| Compound | Space group | Case | Theory | Remark | Result |
|---|---|---|---|---|---|
| amorphous In-Ga oxide (In:Ga = 1:1) | - | In atom (bonded to 6 O; 3.64 Å from the defect) at interstitial H (charge -1; as H on metal; nearest metals In at 1.8 Å, Ga at 2.9 Å, Ga at 3.0 Å, Ga at 3.2 Å and Ga at 3.3 Å) | LAK on r2SCAN geometries | such values missed their lab check, which had only other elements; a learned potential made the glass; usually not the lowest form at this charge | quadrupole coupling C_Q of ¹¹⁵In 178 MHz |
| OsSi | Pm-3m | free-standing 2.29 nm thick (110) film, 11 atomic layers | PBEsol on rescaled r2SCAN geometries | - | density of states at the Fermi level 0.301 states/(eV atom) |
| the gas-phase ligand exchange WO(CH3)3Cl + Al(CH3)3 → WO(CH3)4 + Al(CH3)2Cl | - | - | transition-state theory with Eckart tunneling on ωB97M-V//ωB97X-D3(BJ) | not checked against measurements; overstated, as the saddle lies below the reactants | log10 of the reaction probability per collision (100 °C, high-pressure limit) -1.4; log10 of the reaction probability per collision (200 °C, high-pressure limit) -2.6; log10 of the reaction probability per collision (300 °C, high-pressure limit) -3.4; log10 of the reaction probability per collision (400 °C, high-pressure limit) -3.9 |
| wurtzite GaN | P63mc | S on N's site next to interstitial H, net spin 0 μB at charge +2 and 1 μB at charge +1 | r2SCAN | one charge is never the lowest (negative U); the pair isn't bound at some charges; this method missed its lab check | transition level above valence band (+2/+1) 2.31 eV; transition level below conduction band (+2/+1) 0.05 eV |
| amorphous In-Zn oxide (In:Zn = 1:5) | - | metal with a share of the trapped electrons at interstitial H (charge -1; with two electrons trapped on metals) | HSE06 ΔSCF on r2SCAN geometries | not checked against measurements; a learned potential made the glass; without the cell's charged background, about 0.2 eV higher per unit of positive charge; most sites may ionize in a larger cell; most sites include a lasting rearrangement of the glass; most sites are probably less stable than at charge +1 | core-level In 3d binding-energy shift (relative to its element's mean in the defect-free film, mean over 14 sites where that is In) -0.64 eV; core-level In 3d binding-energy shift (relative to its element's mean in the defect-free film, lowest of 14 sites where that is In) -1.11 eV; core-level In 3d binding-energy shift (relative to its element's mean in the defect-free film, highest of 14 sites where that is In) 0.11 eV; core-level In 3d binding-energy shift (relative to its element's mean in the defect-free film, mean over the 7 sites where it's bonded to 3 O) -0.53 eV; core-level In 3d binding-energy shift (relative to its element's mean in the defect-free film, mean over the 6 sites where it's bonded to 4 O) -0.75 eV |
| Hf-doped Σ13 (510)[001] symmetric tilt grain boundary in bcc Mo | - | Mo substitutional site, 3.0 Å off the boundary plane, 1 solute/0.76 nm² | r2SCAN | this method missed its lab check | segregation energy from a substitutional site in bulk Mo (negative if bound) 0.28 eV |
| a-InGaZnO (In:Ga:Zn = 5:1:3) | - | In atom (bonded to 6 O; to 5 O without the defect; 3.19 Å from the defect) at an O vacancy holding one H (charge -1; as H on metal; the missing O was bonded to 2 In and 2 Zn; nearest metals In at 1.6 Å, In at 2.0 Å, Zn at 2.1 Å, Zn at 3.2 Å and Zn at 3.5 Å) | LAK on r2SCAN geometries | such values missed their lab check, which had only other elements; a learned potential made the glass; metals trap two of the electrons, and in HSE06 such forms are almost never as stable as charge +1 | quadrupole coupling C_Q of ¹¹⁵In -210 MHz |
| Pt(111) (clean surface) | - | ordered monolayer of the alkyne C6H10 (R-C≡CH → RCC* + ½ H2, R = butyl), coverage 5 molecules nm⁻², 1 per surface cell | r2SCAN+rVV10 on rev-vdW-DF2 geometries | this kind of calculation missed its lab check; such changes were mostly too negative | change in work function on coating -2.31 eV |
| H adatom on Ir(100) | - | - | transition-state theory on r2SCAN+rVV10 | this method missed its lab check on barriers | rate per path of hopping in the easiest direction (25 °C) 1.3e+11 s⁻¹; rate per path of hopping in the easiest direction (100 °C) 3.5e+11 s⁻¹ |
| α-quartz silicon(IV) oxide | P3_221, no. 154 | Mg–vacancy complex (Mg(Si)–Vac(O)), spin magnetic moments of 0 and 1 μB in charge states 0 and -1, respectively, metastable in charge state 0 | HISS + one-dimensional multiphonon theory with HSE06 coupling | it has rearranged away from the named sites; one vibration describes it poorly; other routes probably dominate; such values missed their lab check badly, and real capture can be far faster | direct multiphonon capture cross-section at 300 K (hole capture at charge -1) 1.1e-21 cm² |
| In on Al's site near the interface of amorphous Al2O3 on amorphous InGaZn4O7 | - | 1.7 Å into the amorphous Al2O3 from interface 2, at a site bonded to 5 O | r2SCAN | one site in one model; shallow levels aren't counted | stable charge across the gap of amorphous InGaZn4O7 0.00 e |
| amorphous oxide of Ga and Zn in the atomic ratio 1:2 | - | Ga atom (bonded to 4 O; to 5 O without the defect; 3.92 Å from the defect) at an O vacancy (charge +2; the missing O was bonded to 1 Ga and 2 Zn; nearest metals Zn at 1.9 Å, Ga at 2.2 Å, Zn at 2.6 Å, Ga at 3.2 Å and Ga at 3.9 Å) | r2SCAN | such values missed their lab check; a learned potential made the glass; includes a lasting rearrangement of the glass | quadrupole coupling C_Q of ⁷¹Ga 22.7 MHz; field-gradient asymmetry η 0.42 |